Compound, Symmetry, Case, Theory, Result
TaPt2Si3, -, "(010)-oriented slab, ~9 Å thick, indexed on the ordered crystal's axes, outermost Ta replaced by Hf", HSE06 hybrid DFT, "near-Fermi-level density of states (DOS, window half-width ≈ 0.2 eV) 0.319 states/eV per atom"
CaCo4As2, "P42/mnm, No. 136", "(001)-oriented surface, 9.0 Å thick film", DFT (PBEsol), "near-Fermi-level density of states (DOS, window half-width ≈ 0.2 eV) 1.214 states/eV per atom; spin polarization near the Fermi level -33.05 %; largest atomic spin magnetic moment 1.270 μB"
LaAuAs, "P3m1, No. 156", "(11-20)-oriented surface, 8.8 Å thick film", HSE06 hybrid DFT, "near-Fermi-level density of states (DOS, window half-width ≈ 0.2 eV) 0.229 states/eV per atom"
Mg2PdAl, "P63/mmc, No. 194", "(0001)-oriented surface, 8.6 Å thick film", DFT (PBEsol), "near-Fermi-level density of states (DOS, window half-width ≈ 0.2 eV) 0.324 states/eV per atom"
TiRu3Al2, "P4/mmm, No. 123", -, GAM, "near-Fermi-level density of states (DOS, window half-width ≈ 0.2 eV) 0.701 states/eV per atom"
Ba3SrCa2, "P4/mmm, No. 123", -, HSE06 hybrid DFT, "near-Fermi-level density of states (DOS, window half-width ≈ 0.2 eV) 1.194 states/eV per atom"
HfTi3C2N2, "P4mm, No. 99", "(110)-oriented surface, 6.5 Å thick film", vdW-DF-C09, "near-Fermi-level density of states (DOS, window half-width ≈ 0.2 eV) 0.297 states/eV per atom"
Au4In2Sb, R-3m, -, HSE06 hybrid DFT, "near-Fermi-level density of states (DOS, window half-width ≈ 0.2 eV) 0.362 states/eV per atom"